Computed values

compound & system & functional & calculated largest energy gap near the Fermi level [eV] & calculated gap between the highest occupied and lowest unoccupied levels [eV] \\
\hline
wurtz-stannite MgCu₂SiSe₄ & Cd_Cu defect, 1/8 substitution & optB86b-vdW & 0.710 & 0.000 \\